Computed values

[r2SCAN+rVV10] Ca4Bi2Te (space group I-42d), neutral Bi vacancy, Bi-rich: unrelaxed defect formation energy = 4.13 eV, change in net magnetic moment = 1 Bohr magnetons
[r2SCAN+rVV10] Tl4S3(110) surface (space group P21/c, no. 14), terminated by 3 Tl over TlS2, from the bulk band edges: valence band maximum below the vacuum level = 4.65 eV